Calculated properties

We ran PBE+D3(BJ) on PbSiO3 (Pm-3m) and found that its calculated band gap is 1.3 eV.